Simulation summary

| crystal | space group | case | functional | remark | result |
|---|---|---|---|---|---|
| PdNiSi$_2$ (1 1 0) surface | No. 11 | thickness t = 8.6 Å | r²SCAN | - | density of states within about 0.2 eV of the Fermi level 0.302 states/eV per atom |
| Ru$_2$Al$_3$ | - | film with its surfaces parallel to the (001) planes, thickness ~7 Å, Cu replacing the outermost Al atoms | GGA-PBEsol | - | density of states within about 0.2 eV of the Fermi level 1.082 states/eV per atom |
| CoFe (1 0 0) surface | No. 12 | thickness t = 8.5 Å | GGA-PBE | - | density of states within about 0.2 eV of the Fermi level 0.901 states/eV per atom; spin polarisation near the Fermi level -67.24 %; largest spin moment on one atom 2.911 μB |
| Ru | Fm-3m | - | optB86b-vdW | - | density of states within about 0.2 eV of the Fermi level 1.055 states/eV per atom; mean Fermi velocity 6.963 10⁵ m/s |
| NaIn (1 1 0) surface | No. 221 | thickness t = 8.0 Å | GGA-PBE | - | density of states within about 0.2 eV of the Fermi level 0.679 states/eV per atom |
| WRh$_3$ (0001) surface | No. 194 | thickness t = 8.8 Å | WC | - | density of states within about 0.2 eV of the Fermi level 1.152 states/eV per atom |
| SrPd$_2$BiP (1 1 0) surface | No. 107 | thickness t = 8.9 Å | optB88-vdW | doubtful: the cells may differ in a second way, such as a distortion that only some of them made, so their differences needn't come from the stated change | density of states within about 0.2 eV of the Fermi level 0.374 states/eV per atom |
| TiMoN$_2$ (10$\bar{1}$0) surface | No. 164 | thickness t = 7.3 Å | GGA-PBE | - | density of states within about 0.2 eV of the Fermi level 0.567 states/eV per atom |